orthorhombic CaGeSe₂ (No. 26) by r2SCAN → electron density-of-states effective mass 0.41 m0, effective conduction band density of states (300 K) 6.5e+18 cm⁻³, energy of the next conduction band above the lowest one 0.37 eV, mh* 0.45 m0, valence band DOS mass 0.70 m0, effective DOS Nv (T = 300 K) 1.5e+19 cm⁻³
monoclinic K₂SrUSe₄ (No. 10) by r²SCAN+rVV10 → electron density-of-states effective mass 2.8 m0, effective conduction band density of states (300 K) 1.2e+20 cm⁻³, energy separation to the next conduction band of the same spin 0.19 eV, energy separation to the opposite-spin conduction band minimum 0.96 eV, mh* 2.1 m0, valence band DOS mass 2.3 m0
monoclinic Pb₂MnV₂O₈(OH) (No. 11) by r²SCAN+U → electron density-of-states effective mass 3.2 m0, effective conduction band density of states (300 K) 1.5e+20 cm⁻³, energy separation to the next conduction band of the same spin 0.63 eV, energy separation to the opposite-spin conduction band minimum 1.27 eV, mh* 4.4 m0, valence band DOS mass 4.8 m0
monoclinic DyPtF₇ (No. 14) by r2SCAN → electron density-of-states effective mass 8.5 m0, effective conduction band density of states (300 K) 6.2e+20 cm⁻³, energy of the next conduction band above the lowest one 0.00 eV, mh* 7.7 m0, valence band DOS mass 13 m0, effective DOS Nv (T = 300 K) 1.2e+21 cm⁻³
trigonal Ba₃Yb₂MoO₉ (No. 164) by r2SCAN → electron density-of-states effective mass 16 m0, effective conduction band density of states (300 K) 1.6e+21 cm⁻³, energy separation to the next conduction band of the same spin 0.00 eV, mh* 9.9 m0, valence band DOS mass 5.3 m0, effective DOS Nv (T = 300 K) 3.1e+20 cm⁻³
Pd(O2)Cl2 (P-1) by r²SCAN+rVV10 → electron density-of-states effective mass 8.8 m0, effective conduction band density of states (300 K) 6.5e+20 cm⁻³, energy separation to the next conduction band of the same spin 0.00 eV, mh* 2.6 m0, valence band DOS mass 4.4 m0, effective DOS Nv (T = 300 K) 2.3e+20 cm⁻³
KGdSeS (R3m) by r²SCAN+rVV10 → electron density-of-states effective mass 1.6 m0, effective conduction band density of states (300 K) 5.1e+19 cm⁻³, energy separation to the next conduction band of the same spin 0.00 eV, mh* 0.90 m0, valence band DOS mass 1.7 m0, effective DOS Nv (T = 300 K) 5.6e+19 cm⁻³
monoclinic Na₃AgZr₂Se₆ (No. 12) by r2SCAN → electron density-of-states effective mass 1.1 m0, effective conduction band density of states (300 K) 2.7e+19 cm⁻³, energy of the next conduction band above the lowest one 0.13 eV, mh* 0.65 m0, valence band DOS mass 0.71 m0, effective DOS Nv (T = 300 K) 1.5e+19 cm⁻³